4H-silicon carbide, B at the C position adjacent to a Si-site vacancy, h site of Si, k site of C, net magnetization 1 μB in the +2 charge state and 0 μB in the +1 charge state, +1 charge state in a metastable structure
functional: HSE06
remark: it has rearranged away from the named sites; a lower state was found; one charge is never the lowest (negative U); the same atoms are lower as another defect; such barriers missed their lab check, and real ones can be far lower
classical capture barrier from the configuration-coordinate curves (electron capture at charge +2): 1.74 eV
Marcus capture barrier (electron capture at charge +2): 1.70 eV
classical capture barrier from the configuration-coordinate curves (hole capture at charge +1): 1.58 eV
Marcus capture barrier (hole capture at charge +1): 0.76 eV

monoclinic hafnium oxide in P2_1/c, S at the O position adjacent to an O-site vacancy, on O bonded to 3 Hf at 2.08 Å on average and O bonded to 3 Hf at 2.08 Å on average, magnetization 1 μB per cell at charge -1 and 0 μB per cell at charge -2
functional: HISS
remark: it has rearranged away from the named sites; one charge is never the lowest (negative U); such barriers missed their lab check, and real ones can be far lower
classical capture barrier from the configuration-coordinate curves (electron capture at charge -1): 0.03 eV
Marcus capture barrier (electron capture at charge -1): 0.04 eV

monoclinic gallium oxide, Be at the Ga position adjacent to an O-site vacancy, Ga site: 6-fold O coordination, mean distance 2.00 Å, O site: 3-fold Ga coordination, mean distance 1.87 Å, net moment 1 μB (q = 0) and 0 μB (q = -1), metastable geometry for q = 0
functional: HSE06
remark: one charge is never the lowest (negative U); the host also self-traps holes; from an extrapolated curve; such barriers missed their lab check, and real ones can be far lower
classical capture barrier from the configuration-coordinate curves (hole capture at charge -1): 0.36 eV